DFT results

| formula | case | functional | remark | result |
|---|---|---|---|---|
| H-terminated Si(001)-(2×1) under −3.0% biaxial strain | neutral In atom on Si's site, in-plane supercell area of 2.22 nm² | HSE06-D3(BJ)//r²SCAN+rVV10 | its electronic state is in doubt; its k-points omit Γ, so the gap may be too wide | calculated gap of the thin slab with its surface states (with In in the top atomic layer) 0.57 eV; highest occupied level of the slab (with In in the top atomic layer, relative to vacuum) -5.14 eV; lowest unoccupied level of the slab (with In in the top atomic layer, relative to vacuum) -4.57 eV; calculated gap of the thin slab with its surface states (with In in the second atomic layer) 0.35 eV; highest occupied level of the slab (with In in the second atomic layer, relative to vacuum) -5.02 eV; lowest unoccupied level of the slab (with In in the second atomic layer, relative to vacuum) -4.67 eV |
| dimerized Ge(100)-(2×1) with one terminal Ge-H bond per dimer atom | etch step (*Ge)GeBr3 → *GeBr + GeBr2(g) (GeBr2 leaving; once the site has reacted with 2 HBr), simulation cell of 1.28 nm² | r²SCAN+rVV10 | its k-points omit Γ, so the gap may be too wide; the saddle covers only part of the step | calculated gap of the thin slab with its surface states (at the transition state) 0.92 eV |
| GaN(10-10) passivated with a single OH on every outermost Ga and a single H on every outermost N | etch step *Ga + *NH + HF(g) + H2O(g) → *Ga-F + *NH-H + H2O(g) (HF splitting its H-F bond over Ga and NH, with H2O as the proton's relay), simulation cell of 0.99 nm² | HSE06-D3(BJ)//r²SCAN+rVV10 | - | calculated gap of the thin slab with its surface states (before the step) 3.84 eV; highest occupied level of the slab (before the step, relative to vacuum) -7.14 eV; lowest unoccupied level of the slab (before the step, relative to vacuum) -3.30 eV |
| clean (110) facet of GaAs | etch step *AsH2 + *AsH → *As + AsH3(g) (AsH3 forming from AsH2 and a neighbouring AsH; once the site has reacted with 3 HBr), simulation cell of 1.35 nm² | HSE06-D3(BJ)//r²SCAN+rVV10 | its k-points omit Γ, so the gap may be too wide | calculated gap of the thin slab with its surface states (at the transition state) 2.07 eV |
| clean (110) facet of InAs | etch step *AsH + HF(g) → F (on 1 In) + *AsH-H (HF splitting its H-F bond; once the site has reacted with 1 HF), simulation cell of 1.57 nm² | r²SCAN+rVV10 | its k-points omit Γ, so the gap may be too wide; the saddle covers only a later part of the step | calculated gap of the thin slab with its surface states (at the transition state) 1.70 eV |
| (0001) surface of α-Al2O3, hydroxylated with 15.3 bridging OH per nm² | reaction O-H* + B(NMe2)3 → O-B(NMe2)2* + HNMe2 (first ligand exchange), in-plane supercell area of 1.37 nm² | HSE06-D3(BJ)//r²SCAN+rVV10 | - | calculated gap of the thin slab with its surface states (before the step) 5.65 eV; highest occupied level of the slab (before the step, relative to vacuum) -6.32 eV; lowest unoccupied level of the slab (before the step, relative to vacuum) -0.67 eV; calculated gap of the thin slab with its surface states (at the transition state) 4.38 eV; calculated gap of the thin slab with its surface states (after the step, with any gaseous product gone) 4.90 eV; highest occupied level of the slab (after the step, with any gaseous product gone, relative to vacuum) -5.69 eV |
| clean α-quartz SiO2(0001) terminated with Si–O–Si bridges | reaction H2 → H* + H* (dissociative adsorption), in-plane supercell area of 1.44 nm² | r²SCAN+rVV10 | one edge is a state of the slab's back | calculated gap of the thin slab with its surface states (before the step) 6.52 eV |
| NH2/NH-terminated a-Si3N4 (4.3 NH2 nm⁻², 4.3 NH nm⁻²) | etch step (*N)2(*NH)Si(NH2) + HF(g) + H2O(g) → (*N)2SiF(NH2)···*NH2 + H2O(g) (HF adding across the Si-N back bond (to *NH), with H2O as the proton's relay), reacting Si with initial Si–N 1.71, 1.71, 1.81, 1.85 Å, 1.16 nm² supercell | HSE06-D3(BJ)//r²SCAN+rVV10 | one patch of a glass that a learned potential made; one site of one small amorphous model; the surface is metastable, as it has a lower form | calculated gap of the thin slab with its surface states (before the step) 4.34 eV; highest occupied level of the slab (before the step, relative to vacuum) -5.17 eV; lowest unoccupied level of the slab (before the step, relative to vacuum) -0.83 eV |